Calculated properties

LAK on r2SCAN geometries gives an In atom (bonded to 5 O; 2.61 Å from the defect) at interstitial H (charge +1; as a hydroxyl; nearest metals Zn at 2.5 Å, In at 2.6 Å, Zn at 2.6 Å, Ga at 2.7 Å and Zn at 2.9 Å) in InGaZnO4 (amorphous, low density, 5.53 g/cm³) (remark: such values missed their lab check, which had only other elements; a learned potential made the glass; the structure isn't a minimum in HSE06; includes a lasting rearrangement of the glass) a quadrupole coupling constant C_Q of ¹¹⁵In of 170 MHz.

transition-state theory on ωB97M-V//r2SCAN+rVV10 gives the reaction O-HfI3* + H2S → O-HfI2(SH)* + HI (co-reactant's ligand exchange; following O-H* + HfI4 → O-HfI3* + HI; the grafted Hf is bonded to one O and one OH of the surface) on α-cristobalite SiO2(101) with 4.9 Q3 silanols (single Si-OH) per nm² (in-plane supercell area 1.63 nm²) (remark: r2SCAN+rVV10 missed its lab check on barriers; the products lie above the transition state) a log10 of the rate constant in s⁻¹ from the adsorbed state at 300 °C of 2.0 and a log10 of the rate constant in s⁻¹ from the adsorbed state at 400 °C of 3.4.